First-principles data

Calculations on the etch step (*O)2Si(CH3)2 + H2O(g) → (*O)2Si(CH3)(OH) + CH4(g) (H2O replacing CH3) on amorphous SiO$_{2}$ with a surface Si-CH$_{3}$ density of 4.1 nm⁻² (at the Si that starts bonded to O at 1.64, O at 1.65, C at 1.84 and C at 1.85 Å, whose 1.85 Å bond breaks, 1.45 nm² cell) with HSE06-D3(BJ)//r2SCAN+rVV10 (remark: r2SCAN+rVV10 missed its lab check on barriers; may include the release of crowding strain; one patch of a glass that a learned potential made; one site of one small amorphous model) yield an activation energy from the adsorbed state of 2.37 eV.
Calculations on antisite disorder in titanium silicide TiSi in Pnma (long-range order parameter 0.50, where 1 is ordered and 0 random, begun with parallel moments, atoms at rest, averaged over directions) with r2SCAN + Kubo-Greenwood on PBEsol geometries (remark: not checked against measurements; the lattice partly rebuilt itself on relaxing; a cell changed shape, which a film might not allow; this functional tends to overestimate metals' moments; relaxed without spin) yield a spin-resolved residual resistivity for spin aligned with the starting magnetization of 390 uOhm cm and a residual resistivity ρ_↓ of the spin channel antiparallel to the initial magnetic moments of 390 uOhm cm.
Calculations on the point defect Ti$_{i}$ in indium aluminum phosphide InAlP$_{2}$ in P$\bar{4}$m2 with HSE (remark: a lower state may be missing; this method missed its lab check) yield a maximum stable charge state, q$_{max}$ of 3 e and a lowest stable charge state of 0.00 e.
Calculations on interstitial P (P$_{i}$) diffusion in Ni-Al compound Ni$_{3}$Al in Pm$\bar{3}$m (on the way P takes a site of Ni and pushes that atom out, under 1 bar of P2, as if the solution stayed dilute and no compound formed) with RPBE + harmonic transition-state theory on rescaled r2SCAN geometries and vibrations (remark: not checked against measurements; run without spin, though r2SCAN would give the crystal moments; beyond the dilute limit, so only a formal value) yield a log₁₀[Φ/(atoms m⁻¹ s⁻¹)] at 100 °C of 1.3.
Calculations on an O atom (bonded to H and O, and to Cu of the surface; one of 2 alike) of intact adsorbed H2O2 on clean (100) surface of copper (coverage 0.99 per nm²) with r2SCAN+rVV10 (remark: at best metastable, as a reacted form is lower) yield an interatomic distance between bonded O and H atoms of 0.97 Å, an internuclear distance of the oxygen-oxygen bond of 1.51 Å, an O–Cu bond length to the surface of 2.19 Å and a height above the topmost non-hydrogen atom of the adsorbate-free surface of 2.2 Å.
With HSE, we obtain for a Si dangling bond (backed by three C) with Sb in place of the Si near the interface of nitrided SiO2 on the polar faces of 4H-SiC (0.7 Å into the 4H-SiC from interface 1, the Si face, (0001), of 4H-SiC against nitrided SiO2) (remark: one site in one model; one charge is only metastable; this method missed its lab check) an ε(+2/+1) − E$_{VBM}$, 4H-SiC of -0.70 eV.
With DD-PBE0, we obtain for O-site F in amorphous Ga-Zn mixed oxide ([Ga]:[Zn] = 1:1) (at an O site originally bonded to Ga at 1.83 Å, Ga at 1.84 Å, Zn at 1.98 Å) (remark: a learned potential made the glass; not checked against measurements; one site in one model; includes a lasting rearrangement of the glass) a Fermi level, counted upwards from the conduction band minimum, at which the ion takes two electrons and parts into a neutral O vacancy and a distant ion (charge +1) of -0.57 eV.
With rev-vdW-DF2, we obtain for Si$_{2}$Cl$_{6}$* → SiCl$_{2}$SiCl$_{3}$* + Cl* on the Si-terminated CoSi$_{2}$(111) surface with 3.4 acac/nm² preadsorbed (1.49 nm² cell, acac: acetylacetonate) (remark: this method missed its lab check on clean surfaces' barriers; the layer has a lower arrangement that the search missed; counts from the reactant's rearranged layer; the top may be too high, as its layer is in a higher form than the reactant's; the barrier may be too low, as DFT didn't follow the whole path) an E$_{TS}$ relative to the gas-phase reactant of 0.56 eV.
Calculations on a C atom (bonded to N and 3 C; one of 2 alike) of intact adsorbed Mo(NtBu)2(NMe2)2 on hydroxylated ($\bar{1}$11) surface of monoclinic HfO$_{2}$ with 2.3 terminal and 2.3 bridging OH groups per nm² (coverage 0.57 per nm²) with r2SCAN on r2SCAN+rVV10 geometries yield a Bader charge on C in the ground state of 0.45 e, a QTAIM charge of C in the presence of the core hole, including the hole's charge of -0.67 e, an adsorbate's uptake of Bader electrons in response to core ionisation (overstates the charge transfer) of 0.13 and a spread of the C 1s initial-state shifts across like atoms (highest minus lowest) of 0.15 eV.
Calculations on interstitial C atom in the vicinity of the a-HfO$_{2}$/a-In$_{3}$GaZn$_{2}$O$_{8}$ interface (0.9 Å into the amorphous In3GaZn2O8 from interface 2, bonded to 3 O at charge +4, bonded to 1 In + 2 O at charge +2) with HSE (remark: one site in one model; its depth differs with its charge) yield a net magnetic moment (spin only) in charge state +4 of 0.00 μB, a shortest interatomic distance from the C atom to a bonded neighbour, O, charge state +4 of 1.247 Å and an IAO partial charge on C (charge state +4) of 0.75 e.
Calculations on the reaction Y(CH3)2* + F* + Al(CH3)3(g) → Y(CH3)3* + AlF(CH3)2(g) at the added Y atom (originally bonded to 6 F) on YF3(010) with one added YF3 unit (1.66 nm² cell) with HSE06-D3(BJ)//r2SCAN+rVV10 (remark: not checked against measurements) yield a reaction energy for uptake of the ligand of 1.08 eV.
Calculations on the V$_{Ga}$-Be$_{Ga}$ associate in wurtzite GaN (net spin 2 μB at charge -2 and 1 μB at charge -3) with DD-r2SCAN (remark: the pair isn't bound at some charges; such values missed their lab check) yield a vertical emission energy for recombination of a conduction band electron with the defect in charge state -2 of 0.58 eV, a vertical photoionization energy for electron emission from charge state -3 of 1.84 eV, a vertical transition energy for radiative hole capture, initial charge state -3 of 1.85 eV and an optical ionization energy (vertical) for hole detrapping from charge -2 of 3.12 eV.
Calculations on the gas-phase dissociative electron attachment e⁻ + YEt2(NH2) → YEt2 + NH2⁻ with r2SCAN-D4//ωB97X-D3(BJ) (remark: not checked against measurements) yield a thermochemical threshold at 0 K of 3.54 eV.
Calculations on the Cl-transfer step Al(N(CH$_{3}$)$_{2}$)2* + CuCl* → Al(N(CH$_{3}$)$_{2}$)2Cl* + Cu* on Al/Cu-terminated η2-CuAl(001) (b < c < a axis setting) with optB88-vdW//rev-vdW-DF2 (remark: this method puts whole depositions too far uphill) yield a ΔE$_{rxn}$ (species adsorbed separately) of -0.08 eV.
Calculations on an ordered monolayer of the alkyne C8H6 (R-C≡CH → RCC* + ½ H2, R = phenyl) on (111) face of bare silver (3.47 molecules per nm², 1 per cell) with rev-vdW-DF2 yield an average number of bonds formed with the substrate of 3 per molecule and an average length of the bonds between the molecule's carbon and surface silver of 2.28 Å.
With TASK on r2SCAN geometries, we obtain for InGaZnO$_{4}$:Sb (R3m) at a doping concentration of 4.9×10²⁰ cm⁻³ (4% of Zn replaced) (crystal with Ga and Zn in separate layers, periodic array of neutral dopants, at the undoped r2SCAN lattice, site symmetry m, no spin-orbit coupling) (remark: not checked against measurements) a host-core-aligned shift of the valence band maximum (VBM) with doping of -0.039 eV, a remaining spectral weight at the top of the valence band of 90 %, a Sb contribution to the valence band maximum of 0.0 %, a CBM energy of the doped crystal relative to the pristine CBM, after alignment at the host cores of 0.132 eV, a Bloch spectral weight of the CB edge of 86 % and a Sb contribution to the conduction band minimum of 4.1 %.
With GGA-PBEsol, we obtain for monolayer PbTe in the SnS structure (relaxed from a polar start) (remark: not checked against measurements; it has no polar well) a length of the armchair lattice vector of 4.554 Å, a lattice constant along the zigzag direction of 4.553 Å, a vertical centre-to-centre distance between the highest and lowest atoms of 3.32 Å and a polar shift of the metal sublattice along the armchair direction of 0.000 Å.
Calculations on the ligand transfer F* + SiCl(CH3)3 → Cl* + SiF(CH3)3, which hands Cl to a top In atom (originally bonded to 6 F) on (01$\bar{1}$2) facet of InF$_{3}$ (1.17 nm² cell) with r2SCAN+rVV10 (remark: this method missed its lab check on barriers; a more strongly bound state lies off this path) yield an overall activation energy with desorption included, taken as the largest climb from any state to a later one of 0.58 eV.
Calculations on an ordered alloy with B on 1 of 8 Al sites in aluminum nitride AlN in P6$_{3}$mc (wurtzite structure, neutral Al7BN8 cell of symmetry P3m1, in tension along [0001], other stresses relaxed) with HSE06 on r2SCAN geometries (remark: not checked against measurements; the structure may change to another form before the highest stress; earlier instabilities weren't tested) yield an ideal tensile strength estimated at the r2SCAN peak strain of 33.7 GPa.
Calculations on an O atom (bonded to 1 In and 2 Ga; 1.95 Å from the defect) at interstitial H (charge -1; as a hydroxyl; nearest metals Ga at 2.5 Å, In at 2.7 Å, Ga at 2.8 Å, Ga at 3.0 Å and In at 3.1 Å) in amorphous In-Ga-O with In:Ga = 1:2 with r²SCAN (remark: not checked against measurements; a learned potential made the glass; metals trap two of the electrons, and in HSE06 such forms are almost never as stable as charge +1; without the cell's charged background, about 0.2 eV higher per unit of positive charge; with the core hole its sign may differ) yield an initial-state O 1s binding energy relative to the average for oxygen in the defect-free film of 0.13 eV and an initial-state O 1s core-level shift (CLS) from the same atom's binding energy in the pristine structure of -0.29 eV.
Calculations on the band of the C-H stretch of CH bonded to two C and two Mo (the lower in wavenumber of 2 such; one mode per cell) at the reacting site after the step aniline → NHPh* + H* (aniline dissociates at a bond to H) on bare Mo(110) (1.1 nm² cell) with rev-vdW-DF2 (remark: such values missed their lab check in r2SCAN+rVV10; the product may have lower forms) yield a vibrational frequency in the harmonic approximation of 2820 cm-1.
Calculations on the gas-phase ligand exchange Mo((CH3)3CN)2Cl2 + SiH3N(CH3)2 → Mo((CH3)3CN)2(N(CH3)2)Cl + SiH3Cl with ωB97X-D3(BJ) yield a Mo–N internuclear separation for the new bond in the first-listed product of 1.93 Å, a Mayer bond order between the newly bonded Mo and N atoms in the first product of 0.91, a q$_{Hirshfeld}$(Mo) in product 1 of 0.72 e, a Si–Cl internuclear separation for the new bond in the second-listed product of 2.05 Å, a MBO of the newly formed Si–Cl bond in product 2 of 1.13 and a Hirshfeld charge on Si in the second product of 0.34 e.
With CCSD(T)//ωB97X-D3(BJ), we obtain for gaseous CuBr (name: copper monobromide) an AEA of 1.37 eV.
Calculations on the product complex of the gas-phase ligand exchange Pt(CH3)2(cod) + AlH(CH3)2 → PtH(CH3)(cod) + Al(CH3)3 (singlet; cod: 1,5-cyclooctadiene) with ωB97M-V//ωB97X-D3(BJ) (remark: not checked against measurements) yield a relative enthalpy at 298 K (vs. separated reactants) of -100.2 kJ mol⁻¹.
Calculations on Mg at the Σ5 (210)[001] symmetric tilt grain boundary in fcc Al (one solute atom per 0.89 nm²) with RPBE (remark: the same calculation in r2SCAN missed its lab check) yield an E$_{seg}$ at the most favorable segregation site, relative to a substitutional site in bulk Al (negative if bound) of -0.34 eV.
With r²SCAN, we obtain for a free-standing 0.44 nm diameter [100] nanowire of HfN in Fm-3m (6 atoms per repeat, as Hf3N3) a fraction of bulk bonds broken in the ideal cut (bond cutoff 2.7 Å) of 44 % and a ratio of undercoordinated to total atoms N$_{uc}$/N$_{tot}$ for the ideal bulk truncation of 100 %.
With optB88-vdW//rev-vdW-DF2, we obtain for Al(C$_{2}$H$_{5}$)$_{3}$* → Al(C$_{2}$H$_{5}$)$_{2}$* + C$_{2}$H$_{5}$* on the Al/Co-terminated CoAl(110) surface with 14.3 preadsorbed Al atoms/nm² (0.91 nm² cell) (remark: the same calculation in rev-vdW-DF2 missed its lab check on clean surfaces' barriers; the saddle has no imaginary mode on a rigid slab) an E$_{TS}$ relative to the gas-phase reactant of -1.74 eV.
Calculations on Ni on B's site in BN in F-43m (charge 0, spin 3/2, about Td symmetry, nucleus: N with 3 B at 1.53 Å and 1 Ni at 1.79 Å, 1.79 Å from the atom with the most spin, mean of 4 alike) with HSE yield a p-orbital spin population in the atom's PAW sphere of 0.161 electrons.
Calculations on a Ga atom (bonded to 4 O at 1.85 to 1.90 Å) in amorphous oxide with a metal composition of In:Ga:Zn = 5:1:6 (defect-free, quenched sample 5) with r2SCAN with semicore states (remark: such values missed their lab check; a learned potential made the glass; the sign means little, as η is near 1) yield a ⁷¹Ga quadrupolar coupling constant C_Q of 27.4 MHz.
Calculations on wurtzite AlN with B on 12.5% of the cation sites and La on 12.5% of the cation sites (stress-free, one quasi-random Al36B6La6N48 cell, lowest unconstrained path found for polarization reversal in 48 formula units) with HSE06 on r2SCAN+rVV10 geometries (remark: not checked against measurements) yield a ferroelectric switching energy barrier of 25.4 meV per formula unit.
With HSE06 on r2SCAN+rVV10 geometries, we obtain for polar orthorhombic (Pca21) Hf0.5Zr0.5O2 with Gd on 12.5% of the cation sites and compensating vacancies on 3.12% of the O sites (clamped to the polar phase's (111) plane at +2% biaxial strain, in its own lowest orientation, one quasi-random Hf14Zr14Gd4O62 cell) (remark: not checked against measurements; the polar phase is strongly distorted; the best-oriented polar phase is strongly distorted; 4f levels left out) an E$_{HOMO}$ − E$_{HOMO}$(polar Pca2_1 film), anion-aligned of 0.00 eV and a CBM position referenced to the CBM of the polar Pca21 film, using anion alignment of 0.00 eV.
Calculations on gaseous TeH(NHMe) (name: hydrido(methylamido)tellurium) with binary-encounter-Bethe (BEB) theory on Hartree-Fock orbitals with an ωB97M-V threshold (remark: this method missed its lab check) yield a σ$_{max}$ (total electron-impact ionization) of 10.6 Å².